## free-standing (101) slab of polar orthorhombic (Pca21) Hf$_{0.5}$Zr$_{0.5}$O$_2$ with 8 cation layers, polar axis: c, ordering: alternate Hf and Zr planes, adsorbate loading per face: 3 HCl per 37 Å²
r2SCAN+rVV10 results
remark: not checked against measurements; it may have no barrier to the lower form; only metastable
average bond distance in metal layer 7 counting from the positively polarised surface: 2.137 angstrom
average bond distance in metal layer 8 counting from the positively polarised surface: 2.234 angstrom